Compound; Symmetry; Case; Theory; Thermopower at room temperature for electron doping of 10²⁰ cm⁻³ within the constant scattering time approximation [uV/K]; Thermopower at room temperature for hole doping of 10²⁰ cm⁻³ within the constant scattering time approximation [uV/K]
Li2Hf2IrPtAlSn; R3m; temperature: 300, doping: 20; a constant relaxation time in r2SCAN with spin-orbit coupling; -356; 308